Computed values

bare C54-TiSi2(001), reaction [C6H6N]* + HfCl4 → Cl* + [C6H6N]HfCl3 at a full inhibitor layer of aniline (bound by aniline → C6H6N* + H*; 4.5 per nm²), 1.57 nm² cell | r2SCAN+rVV10 (remark: not checked against measurements; from a constrained structure, not a true saddle; the slab has a lower form) | ΔE‡ relative to the separated reactants: 1.07 eV | activation energy from the adsorbed state: 1.50 eV
gaseous InHCl2⁻, doublet, anion of: dichlorohydridoindium | ωB97X-D3(BJ) | d(In–H): 1.777 Å | In(center)–Cl(ligand) distance: 2.460 Å | ∠Cl–In–Cl: 105 degrees | angle subtended at In by Cl and H: 107 degrees
reaction Ru(C6H6)(chd)* → Ru(cyclo[CCHCHCHCHCH])(chd)* + H* on Ru(0001) precovered with 5.0 O per nm², 1.59 nm² cell, chd: 1,3-cyclohexadiene | harmonic transition-state theory on r2SCAN+rVV10//rev-vdW-DF2 (remark: the same calculation in rev-vdW-DF2 missed its lab check on clean surfaces' barriers; may be too fast, as any rise to the separated fragments isn't counted) | 200 °C forward rate constant, log10(k/s⁻¹): 7.7 | 300 °C forward rate constant, log10(k/s⁻¹): 8.6 | 400 °C forward rate constant, log10(k/s⁻¹): 9.3
zb-AlN:Nd with Nd on 8.33% of cation sites, stress-free, Al44Nd4N48 SQS supercell, one configuration | r2SCAN meta-GGA (remark: not checked against measurements) | a-axis lattice constant: 4.460 Å
(0001) face of AlN with three quarters of its outermost aluminum atoms bound to OH and the remainder to H2O, Cl atom (bonded to Hf; accepting 3 H bonds from O; one of 4 alike) of intact adsorbed HfCl4, coverage 1.00 × 10¹⁴ cm⁻² | PBEsol ΔSCF on r2SCAN+rVV10 geometries (remark: its lab check passed, but had no case like this; the slab has an unscreened polarization field; the surface is metastable, as it has a lower form; the slab's own field lowers the top's lines by roughly 0.55 eV against the substrate's; at best metastable, as a reacted form is lower; a bond of the surface opens) | Cl 2p3/2 binding energy (referenced to the vacuum level of the adsorbate-free surface, calibrated to one measured line): 202.62 eV
Si0.5Ge0.5(100)-(2×1), with one F on each dimer atom, etch step (*Si)2GeF2 + HF(g) → (*Si)GeF3 + *SiH (HF breaking the Ge-Si back bond; once the site has reacted with 1 F2), at a site where one Ge atom starts bonded to F at 1.72, F at 1.77, Si at 2.39, Si at 2.40 Å, 1.22 nm² cell | rev-vdW-DF2//r2SCAN+rVV10 (remark: not checked against measurements; one random arrangement of the alloy) | ΔE_ads before reaction (negative if bound): -0.45 eV | energy of reaction, separated reactants to product: -0.18 eV
Si(100)-(2×1) bearing one H and one OH per dimer, with the OH groups lined up along one side of the row, etch step (*Si)2(*SiH)Si(OH) + HCl(g) → (*Si)2(*SiH)SiCl + H2O(g) (HCl replacing OH), A = 1.18 nm² per surface cell | r2SCAN+rVV10 | bond distance of the new Si–Cl bond in the final state: 2.10 Å
free-standing HfO2 slab (parent phase: monoclinic P21/c, orientation: (001), cation layers: 5), without adsorbed species | HSE06 on r2SCAN+rVV10 geometries (remark: not checked against measurements; the k-mesh can miss a band edge) | mean electron affinity χ of the two faces, referenced to the bulk conduction band minimum: 2.84 eV
NH2 adlayer on the Si-terminated NbSi2 (10-12) facet, lateral cell area: 1.53 nm² | rev-vdW-DF2 (remark: the surface itself rearranges; may be far too high, as forms that rebuild the surface were set aside) | work function Φ at 15.6 nm⁻²: 2.42 eV | average QTAIM (Bader) charge per adsorbate at 15.6 nm⁻²: -0.78 e
parallel-aligned GaSe homobilayer with AbbA-BccB stacking order, sites labeled bottom to top, uppercase for anions and lowercase for cations | DFT-LDA (remark: not checked against measurements) | VBM relative to the vacuum level above: -5.623 eV | conduction-band minimum (CBM) measured from the upper-surface vacuum level: -4.047 eV
O* on Rh(110), O areal density 1.6 nm⁻², minimum-energy site | BEEF-vdW on rescaled rev-vdW-DF2 geometries (remark: the same calculation in rev-vdW-DF2 missed its lab check on pure metals) | adsorption energy of O relative to H2O(g) − H2(g) (negative = exothermic): 0.31 eV
aqueous-phase scission of the germanium–silicon bond in Ge(OH)2F-SiH3 (a molecular model for SiGe) by the F⁻ ion, associative attack at 1 molar etchant, with 3 more water molecules included explicitly | PBE0-D3(BJ)/SMD//B3LYP-D4 (remark: this method missed its lab check) | free energy of the pre-reaction complex with respect to the isolated reactants at 25 °C: 18.4 kJ mol⁻¹ | Gibbs energy change from the separated reactants to the first intermediate (adduct) at 25 °C: 9.6 kJ mol⁻¹ | Gibbs free energy change ΔG on going from the separated reactants to the second TS (Ge–Si scission) at 25 °C: 151.4 kJ mol⁻¹ | ΔG(separated reactants → Int2) at 25 °C, with the bond cleaved and a new substituent on the central atom: 143.1 kJ mol⁻¹ | Gibbs free energy of the product complex relative to the separated reactants at 25 °C: -6.5 kJ mol⁻¹
a-SiO2 (4.1 Si-CH3/nm²), reaction SiMe3(NMe2) → SiMe3* + NMe2* (opening one of the surface's Si-O bonds; SiMe3(NMe2) = (dimethylamino)trimethylsilane), slab cell with a surface area of 1.45 nm² | ωB97M-V//r2SCAN+rVV10 (remark: r2SCAN+rVV10 missed its lab check on barriers; a higher saddle may lie on the way; an unconfirmed saddle; may include the release of crowding strain; one patch of a glass that a learned potential made; the slab may have a lower form) | activation energy from the adsorbed state: 1.42 eV | ΔE‡ relative to the separated reactants: 0.73 eV
the gas-phase abstraction Hf(CH3O)4 + H → Hf(CH3O)3(HCHO) + H2 | r2SCAN-D4//ωB97X-D3(BJ) (remark: the same calculation in ωB97M-V missed its lab check on activation energies) | enthalpy of activation at 298 K (doublet pathway, from separated reactants): -10.1 kJ mol⁻¹
alpha-Al2O3 (space group R-3c), C–vacancy defect pair (C_Al–v_O), charge +3, C1 symmetry, local vibrational mode: the highest of 3 | HSE06 at r2SCAN's lattice (remark: its lab check passed, but had no case like this) | harmonic wavenumber: 1518 cm⁻¹
tetragonal (P42/nmc) HfO2 with Y on 6.25% of the cation sites and compensating vacancies on 1.56% of the O sites, clamped to the polar phase's (001) plane at +3% biaxial strain, in its own lowest orientation, one quasi-random Hf30Y2O63 cell | r2SCAN+rVV10 (remark: the tetragonal cell is distorted, and is tetragonal only on average) | average effective coordination number of Y: 7.4 | average bond length lav of Y: 2.339 Å | average effective coordination number of Hf: 6.1 | average bond length lav of Hf: 2.113 Å | average effective coordination number of O: 3.1 | average bond length lav of O: 2.124 Å
a-InGaZnO4 at a low density of 5.53 g/cm³, Zn atom (bonded to 4 O; 2.88 Å from the defect) at interstitial H (charge -1; as a hydroxyl; nearest metals Ga at 2.4 Å, Zn at 2.5 Å, Zn at 2.5 Å, Zn at 2.9 Å and Ga at 3.1 Å) | r2SCAN meta-GGA (remark: not checked against measurements; a learned potential made the glass; it may ionize in a larger cell; metals trap two of the electrons, and in HSE06 such forms are almost never as stable as charge +1; includes a lasting rearrangement of the glass; without the cell's charged background, about 0.2 eV higher per unit of positive charge; with the core hole its sign may differ) | initial-state Zn 1s binding energy relative to the average for zinc in the defect-free film: -0.33 eV | initial-state Zn 1s core-level binding energy shift relative to the same atom in the defect-free structure: -0.28 eV
polar orthorhombic (Pca21) HfO2 with Ce on 6.25% of the cation sites, (001) film at -2% biaxial strain, one quasi-random Hf30Ce2O64 cell, single domain, axis 1 the long one and 3 along the polarization as counted from fluorite | GGA-PBEsol (remark: not checked against measurements) | e33: -0.84 C/m2 | e31: -0.84 C/m2 | e32: -1.41 C/m2 | e15: 0.02 C/m2 | e24: 0.83 C/m2
amorphous Hf2Si2O5N2, reaction Si-O + H2O → Si-OH + H-O of one molecule with one Si-O bond, at one 1.59 Å bond picked as typical, with the attacked Si bonded to 3 O and 1 N, and the leaving O to 2 Si at an angle of 171° to the bond | r2SCAN on r2SCAN+rVV10 geometries (remark: not checked against measurements; a learned potential made the glass; other bonds change too; the search is unsure in glasses with a metal) | energy of the unreacted molecule adjacent to the bond vs. the isolated molecule and guest-free glass: -1.55 eV
wurtzite Al0.75Sc0.25N with Si on 6.25% of the cation sites and compensating vacancies on 2.08% of the cation sites, (0001) film at +1% biaxial strain, one quasi-random Al32Sc12Si3N48 cell, single domain | r2SCAN+rVV10 | clamped-ion piezoelectric stress constant e33: -0.43 C/m2 | piezoelectric tensor component e33, internal-displacement contribution: 2.95 C/m2 | elastic stiffness coefficient C33, clamped-ion contribution: 384 GPa
orthorhombic ZrAl (space group Cmcm), O interstitial defect (O_i) | LAK + defect scattering theory (remark: not checked against measurements) | Tr(Δρ0)/(3c) (c → 0): 18.6 μΩ cm per at.%
Hf(OtBu)4 adsorbed on 4H-SiC(0001), with one OH on each top Si atom, adsorbed as the whole molecule, 0.56 per square nanometre | r2SCAN+rVV10 (remark: an idealized termination) | deformation energy of the substrate: 0.01 eV | adsorbate contribution to the deformation energy: 0.01 eV | ΔE_int of the deformed adsorbate and slab: -0.88 eV | nonlocal correlation contribution to the adsorption energy (dispersion): -0.69 eV
clean Ir(111), reaction Pt(MeCp)Me3 → C9H15Pt* + H* (dissociative adsorption), lateral cell area of 1.02 nm² | rev-vdW-DF2//r2SCAN+rVV10 (remark: not checked against measurements) | adsorption energy of the reactant before it reacts (negative values mean binding): -1.03 eV | product energy referenced to the separated reactants: -1.34 eV | energy change from the separated reactants to the product, at the best site located: -1.41 eV
amorphous TiO2 with 4.1×10¹⁴ OH/cm², reaction MoO2Br2 → MoO2Br* + Br*, 1.46 nm² supercell, gas pressure 10 Pa | transition-state theory on optB88-vdW//r2SCAN+rVV10 (remark: r2SCAN+rVV10 missed its lab check on sticking probabilities; one patch of a glass that a learned potential made; the saddle may be that of another motion; with estimated vibrations) | log10 of the rate constant from the adsorbed state in s⁻¹ at 250 °C: 11.0